Ba2BiAcO6 in Fm-3m, #225 by DFT (r2SCAN) -> magnetic moment 0.0 μB/atom
ilmenite-type CaPbO3 in R-3 by hybrid DFT (HSE06) -> calculated least direct gap 3.06 eV, calculated band gap with spin-orbit coupling 2.84 eV